DFT results

formula; space group; system; theory; result
Zn2SSe; P-4m2; -; DFT-LDA; "calculated maximum gap around the Fermi energy 1.218 eV; calculated gap between the highest occupied and lowest unoccupied levels 1.218 eV"
SrGaAl; -; (11-20) thin film, about 11 Å thick, with Sn for the outermost Al; GGA-PBEsol; DOS within ~0.2 eV of EF 0.634 states/eV per atom